Simulation summary

## Tl3Er2TmS6 (C2/m)
r²SCAN+rVV10 results
volume per atom: 25.1 A^3/atom

## intermetallic Pt6Cu5Ga (Immm)
DFT (r2SCAN) results
volume per atom: 13.6 A^3/atom

## nickel indium tin selenide (Ni3InSnSe2) (R-3m)
DFT (r2SCAN) results
volume per atom: 17.1 A^3/atom

## zirconium cobalt iridium arsenide (Zr2CoIrAs2) (Pm)
DFT (r2SCAN) results
volume per atom: 17.8 A^3/atom

## lanthanum rhodium platinum germanide (La2RhPt7Ge) (Amm2)
DFT (r2SCAN) results
volume per atom: 18.9 A^3/atom

## sodium manganese iodide (NaMnI3) (P2_1/m)
r²SCAN+U+rVV10 results
volume per atom: 33.9 A^3/atom

## NaMnIBr2 (P2_1/m)
r²SCAN+U+rVV10 results
volume per atom: 30.3 A^3/atom

## europium iridium silicide (EuIrSi3) (I4mm)
DFT (r2SCAN) results
volume per atom: 17.6 A^3/atom

## K2AgClF6 (P-1)
DFT (r2SCAN) results
volume per atom: 19.4 A^3/atom

## iron palladium antimonide (FePd3Sb8) (R-3)
DFT (r2SCAN) results
volume per atom: 22.9 A^3/atom

## C16H14N4 (P-1)
r²SCAN+rVV10 results
volume per atom: 9.1 A^3/atom

## intermetallic TiCr (P6_3/mmc)
DFT (r2SCAN) results
volume per atom: 15.1 A^3/atom

## K4EuSi3O9 (Ama2)
DFT (r2SCAN) results
volume per atom: 15.3 A^3/atom

## intermetallic Ti2Ga2Al (P4/m)
DFT (r2SCAN) results
volume per atom: 15.5 A^3/atom

## YRh5P2 (Immm)
DFT (r2SCAN) results
volume per atom: 15.2 A^3/atom

## Sr6Bi2ON (Fm-3m)
r²SCAN+rVV10 results
volume per atom: 27.6 A^3/atom